substitutional nitrogen impurity (N_O) in amorphous InGaZnO4, O site with nearest neighbors before doping at 1.88 and 1.96 Å (Ga), 2.08 Å (Zn) and 2.28 Å (In), E_C − E_F = 0, energies referred to ½N2 and ½O2 / DD-PBE0 (remark: a learned potential made the glass; not checked against measurements, and a related check on crystals missed; a single hole may be bound too weakly; one site in one model) / formation energy at charge 0: 4.90 eV
CCHC(CC)CHCHCC adsorbed on the Ru(0001) surface precovered with 9.8 × 10^14 O atoms/cm², surface cell area 1.02 nm² / RPBE//rev-vdW-DF2 (remark: the same calculation in rev-vdW-DF2 missed its lab check on clean surfaces; the layer rearranges into a higher form than its reference, and a lower one may exist; an adsorbed state may be short-lived) / formation energy relative to CH4(g) and H2(g): 17.24 eV / shift in adsorption energy vs. the clean surface (positive if weaker): 4.15 eV
Ti(cyclo[CCHCHCHCH])(N(CH3)2)3 adsorbed on Si-terminated TiSi(210) (axes b < c < a) / RPBE//rev-vdW-DF2 (remark: the same calculation in rev-vdW-DF2 missed its lab check) / energy of formation from Ti(s), CH4(g), NH3(g) and H2(g): 12.29 eV
SiCH3 adsorbate on W(110) / r2SCAN+rVV10//rev-vdW-DF2 (remark: the same calculation in rev-vdW-DF2 missed its lab check) / formation energy taking CH4(g), SiH4(g) and H2(g) as reference states: -1.75 eV
SiBr2CH3 adsorbed on the Si-terminated (112) surface of tetragonal MoSi2 / optB88-vdW//rev-vdW-DF2 (remark: the same calculation in rev-vdW-DF2 missed its lab check; some starts fell apart, so it may be short-lived) / formation energy w.r.t. CH4(g) + SiH4(g) + HBr(g) + H2(g): -2.76 eV
fluorine-on-oxygen substitutional defect in amorphous indium-gallium-zinc oxide (In:Ga:Zn molar ratio of 5:1:6), O site coordinated by two Zn (1.99, 2.12 Å) and two In (2.05, 2.31 Å) in the pristine host, Fermi level at CBM, relative to ½F2 and ½O2 / DD-PBE0 (remark: a learned potential made the glass; not checked against measurements; one site in one model) / formation energy at charge +1: -1.10 eV
CNH adsorbed on Si-terminated HfSi(210) (axes b < c < a) / rev-vdW-DF2 (remark: this method missed its lab check) / formation energy taking CH4(g), NH3(g) and H2(g) as reference states: 1.57 eV
Sc(cyclo[CCHCHCHCH])Cp2 adsorbed on Al/Sc-terminated Al3Sc(111) / rev-vdW-DF2 (remark: this method missed its lab check; the surface itself rearranges) / E_f [reference phases: Sc(s), CH4(g), H2(g)]: 12.67 eV